According to HSE06-D3(BJ)//r2SCAN+rVV10, the reaction Ta(NMe2)5 → Ta(NMe2)4* + NMe2* (Ta(NMe2)5 = pentakis(dimethylamido)tantalum) on amorphous Al2O3 with 7.2 OH/nm² (1.11 nm² periodic slab model) (remark: not checked against measurements; one patch of a glass that a learned potential made; other bonds change too; the slab has a lower form) has a ΔE_rxn (separated reactants → adsorbed products, surface annealed) of -2.06 eV.
According to r2SCAN+rVV10, C on As's site in free-standing monolayer arsenene (buckled honeycomb) (remark: not checked against measurements) has a formation energy when neutral (from graphite and solid As) of 2.96 eV and a formation energy when neutral (with As from the monolayer itself and the rest from the elements) of 3.05 eV.
According to rev-vdW-DF2, an adsorbed iron cluster of 5 atoms on clean monoclinic HfO2(-111) (most stable structure located, not reacted with the substrate) (remark: the same calculation in r2SCAN+rVV10 missed its lab check; rests on an intact structure that is metastable against reacting with the surface) has an average adatom–adatom binding energy per atom of the cluster, isolated-adatom reference (positive = attractive) of 1.54 eV and a detachment energy of one atom to an isolated adatom of 2.15 eV.
According to r2SCAN+rVV10, hexafluorobutadiene adsorbed on bare AlN(10-10) (intact molecule, surface coverage 1.08 nm^-2) (remark: at best metastable, as a reacted form is lower in r2SCAN+rVV10) has a shortest bond length between an C atom of the adsorbate and an Al atom of the surface of 2.07 angstrom, a shortest bond length between an F atom of the adsorbate and an Al atom of the surface of 1.95 angstrom, a shortest bond length between an C atom of the adsorbate and an N atom of the surface of 1.42 angstrom, a largest change in C-C bond length on adsorption of 0.234 angstrom and a largest change in C–F bond distance upon adsorption of 0.099 angstrom.
At the rev-vdW-DF2 level, the band of the skeletal bend at C bonded to Mo and O (mixed with the skeletal bend at Mo bonded to five C and O; the 2nd highest in wavenumber of 4 such; 3 modes per cell) at the reacting site after the step Mo(CO)6 → Mo(CO)5* + CO on α-cristobalite SiO2(101) with 4.9 single silanols per nm² (1.6 nm² cell) (remark: not checked against measurements; the product may have lower forms) shows a per-cell infrared absorption intensity for light polarized normal to the surface of 0.1 km/mol.
At the ωB97M-V/SMD//B3LYP-D4 level, intermediate IM2 in the Ge-Si bond-breaking reaction of HF2⁻(aq) with the SiGe model cluster GeHF2-SiH3 (3 further explicit waters, etchant at 1 mol/L, associative path; at this point: adduct) shows a Ge-Si Wiberg bond order (bond to the leaving group) of 0.91, an IAO charge on the central Ge atom of 1.15 e and an IAO partial charge of the leaving silicon atom of 0.38 e.
According to HSE06 on r2SCAN geometries, an O atom (bonded to 1 In and 4 Zn; 4.00 Å from the defect) at an O vacancy holding one H (charge +1; as H on metal; the missing O was bonded to 1 In and 3 Zn; nearest metals Zn at 1.9 Å, Zn at 2.0 Å, Zn at 2.2 Å, In at 2.4 Å and Zn at 3.0 Å) in amorphous In-Zn oxide (In:Zn = 1:1) (remark: such values missed their lab check; a learned potential made the glass) has a ¹⁷O C_Q of 2.81 MHz.
At the HSE06 on r2SCAN geometries level, an O atom (bonded to 1 In, 2 Ga and 1 Zn; 2.81 Å from the defect) at an O vacancy (charge 0; the missing O was bonded to 3 In; nearest metals In at 1.9 Å, In at 2.0 Å, In at 2.1 Å, Zn at 2.9 Å and Ga at 3.4 Å) in amorphous InGaZnO4 (cooled at 3 K/ps) (remark: such values missed their lab check; a learned potential made the glass) shows a ¹⁷O C_Q of 3.21 MHz.
According to HSE06 on r2SCAN geometries, a Zn atom (with a share of the trapped electrons; neighbours O at 1.96, 2.07 and 2.13 Å; nearest metal Zn at 2.36 Å; 4.11 Å from the defect) at interstitial H (charge -1; as a hydroxyl; nearest metals Zn at 2.4 Å, Ga at 2.4 Å, Zn at 2.4 Å, Zn at 2.7 Å and Zn at 2.7 Å) in amorphous Ga-Zn-O with Ga:Zn = 1:2 (remark: such values missed their lab check; a learned potential made the glass; metals trap two of the electrons, and in HSE06 such forms are almost never as stable as charge +1) has a C_Q(⁶⁷Zn) of -26.0 MHz and an electric field gradient asymmetry parameter of 0.09.
According to r2SCAN + Landauer transport, Al at the Σ7 (321)[-111] symmetric tilt grain boundary in bcc Mo (substituting for Mo, 5.38 solute atoms per nm²) (remark: this method missed its lab check on pure metals' clean boundaries; the solute changed the boundary's structure; may not be converged) has a change in specific resistance relative to the clean grain boundary of 0.521 fΩ m², an AR of 1.29 fΩ m², a mean electron reflectance of 60.5 % and an areal Landauer conductance of 0.4701 ×10¹⁵ S/m².
According to r2SCAN+rVV10, rutile TiO2 with 2 Al_Ti and 1 V_O per 8-f.u. cell (film orientation: (110), strain: 50% of that for lattice match to MoO2, configuration: lowest-energy found, space group: Cm, axes: ideal rutile (a ≤ b)) (remark: not checked against measurements; the cell is polar, so this may be a frozen ferroelectric's response; undoped rutile TiO2 comes out much too soft; includes local shifts around the defects) has a polarization estimated from nominal ionic charges of 9.1 μC/cm².
At the r2SCAN+rVV10//rev-vdW-DF2 level, splitting of chemisorbed SiBrI2 into adsorbed SiI2 and a bromine adatom on Si-terminated NbSi2(10-12) (remark: the same calculation in rev-vdW-DF2 missed its lab check) shows a forward activation barrier from the adsorbed reactant of 0.27 eV.
At the scalar-relativistic r2SCAN level, an isolated neutral Be–Ba atom pair (lowest state found, positive when the dipole vector (− to +) points toward Ba) shows a μ at 0.4 Å separation of 1.39 D, a μ at 0.45 Å separation of 4.51 D, a μ at 0.5 Å separation of 3.57 D, a μ at 0.6 Å separation of 0.71 D, a μ at 0.7 Å separation of -0.45 D and a μ at 0.8 Å separation of 0.84 D.
According to RPBE ΔSCF on r2SCAN+rVV10 geometries, a C atom (bonded to H and 2 C; one of 4 alike) of intact adsorbed benzotriazole on clean TiN(100) slab (coverage 0.86 × 10¹⁴ cm⁻²) (remark: its lab check passed, but had no case like this) has a binding energy of the C 1s photoemission line (zero at the Fermi level, calibrated using one measured line) of 284.49 eV.
At the r2SCAN+rVV10//rev-vdW-DF2 level, Al(CH3)3* dissociation to Al(CH3)2* and CH3* on Al–Sc-terminated Al3Sc(111) with an adlayer of 16.4 Al atoms nm⁻² (periodic surface cell of 1.16 square nanometres) (remark: the same calculation in rev-vdW-DF2 missed its lab check on clean surfaces' barriers; the surface itself rearranges; an adsorbed state may be short-lived; only an estimate, as no saddle converged) shows a forward activation barrier from the adsorbed reactant of 0.07 eV.
At the DD-PBE0 on HSE06 geometries level, the complex formed by an oxygen vacancy and an oxygen vacancy (V_O–V_O) in monoclinic zirconia (charge -1, spin 1/2, on the O site with 4 Zr at a mean 2.21 Å and the O site with 4 Zr at a mean 2.21 Å, about Ci symmetry, nucleus: Zr with 5 O at 2.06 to 2.26 Å, with the most spin, mean of 2 alike) (remark: hardly checked against measurements for such a metal; the orbital term is left out, and may be large; the isotropic part lacks core polarization) shows a ⁹¹Zr dipolar hyperfine term T (A∥ = a_iso + 2T) of 7.67 MHz.